First-principles data

Task: estimate the DFT-PBEsol result for Sc5AgS8 (space group F-43m, no. 216) ((111)-plane biaxial strain: +1%, cell clamped out of plane).
Answer: E_strain 2.084 meV atom⁻¹ and avg. in-plane stress (+ = tension) 1.675 GPa

Q: What does DFT-r2SCAN give for Cu2Pt (space group P-3m1, no. 164)?
A: The N(E) within ~0.2 eV of E_F is 0.336 states/eV per atom, the Fermi velocity averaged over the Fermi surface is 8.779 10⁵ m/s, the Hill-averaged shear modulus G_H is 70.02 GPa, the VRH Young's modulus is 187.5 GPa, the C11 is 328.2 GPa and the C12 is 137.4 GPa.

Task: estimate the DFT-HSE06 result for AgTlMnTe2 (space group F222, no. 22).
Answer: lattice parameter along the a axis 6.274 Å, b-axis length 6.272 Å, c lattice constant 15.14 Å, density 6.940 g/cm³, mean NN distance 3.010 Å and shortest bond length from Te to its first coordination sphere 2.829 Å

Task: estimate the PBEsol+U result for PrIrSi (space group P4/nmm, no. 129) (remark: doubtful: the run may have ended in a false, metastable or unconverged electronic or spin state).
Answer: N(E) within ~0.2 eV of E_F 1.012 states/eV per atom, spin polarization ratio near the Fermi energy 55.05 % and maximum atom-resolved spin moment 2.387 μB

Q: What does DFT-HSE06 give for HMgOF (space group Pmn21, no. 31)?
A: The calculated direct gap E_g,dir is 7.010 eV.

In experiments on unstrained TiRh (phase not stated), the band gap is 0 eV (a metal, no gap).
Task: estimate the DFT-r2SCAN result for TiRh (space group P4/mmm) (-2% biaxial strain in the (001) plane).
Answer: calculated band-gap energy 0.00 eV

Task: estimate the rev-vdW-DF2 result for dimorphite (tetraarsenic trisulfide) (space group Pnma, no. 62) (2 GPa).
Answer: electron effective mass 0.70 m0

Q: What does MACE-MPA-0 (machine-learned potential) give for Ru3Co2Ni5 (space group R-3m, no. 166)?
A: The C11 is 379.2 GPa, the C12 is 184.0 GPa, the C13 is 130.2 GPa, the C33 is 394.5 GPa and the C44 is 37.63 GPa.

Q: What does DFT-r2SCAN give for BaFeMnP2 (space group I-4m2, no. 119) (remark: doubtful: this method may have relaxed the cell to another structure than the given one)?
A: The Hill-averaged shear modulus G_H is 37.48 GPa, the VRH Young's modulus is 92.49 GPa and the maximum zone-centre vibrational frequency of the computational cell is 326.6 cm-1.

Q: What does SevenNet-l3i5 (machine-learned potential) give for BaCo2Ge (space group P63/mmc, no. 194)?
A: The C44 is 11.92 GPa and the isotropic Poisson ratio (VRH) is 0.328.

Q: What does DFT-PBEsol give for CoPd7Pt (space group Imm2, no. 44) (spins antiparallel between neighbouring (110) planes)?
A: The magnetic moment per atom is 0.00 Bohr magnetons per atom.

Q: What does DFT-r2SCAN give for Li2GeTe3 (space group P1)?
A: The calculated band-gap energy is 0.94 eV.

Task: estimate the DFT-PBEsol result for CrPd4Au3 (space group I4/mmm) (spins alternating (001) planes) (remark: doubtful).
Answer: N(E) within ~0.4 eV of E_F 0.862 states/eV per atom, maximum atom-resolved spin moment 3.001 μB and energy relative to the FM-initialized state 41.98 meV per Cr atom

Q: What does DFT (LDA) give for CrPt6Cu (space group P4/mmm, no. 123) (P4/mmm-type order, 33% pairs of dissimilar atoms)?
A: The N(E) within ~0.4 eV of E_F is 1.054 states/eV per atom, the spin polarization ratio near the Fermi energy is 28.71 % and the maximum atom-resolved spin moment is 1.990 μB.

Task: estimate the r2SCAN+D3(BJ) result for SnTeS4 (space group P-1, no. 2) (ε_biax = +0.5% in the (100) plane).
Answer: largest Te–ligand distance in the first coordination shell 2.849 Å and ε_⊥ (normal to the (100) plane) -0.438 %

Task: estimate the SCAN result for BaLaFeO4 (space group I4mm).
Answer: N(E) within ~0.2 eV of E_F 0.224 states/eV per atom, spin polarization ratio near the Fermi energy -74.43 % and maximum atom-resolved spin moment 3.952 μB